r²SCAN run on MoSiC₂ in P3m1, no. 156, carbon-site nitrogen (site 4 of 6), substituted fraction x = 1/24 (remark: doubtful: it includes the strain energy of another functional's geometry) finished: substitutional energy = -1.51 eV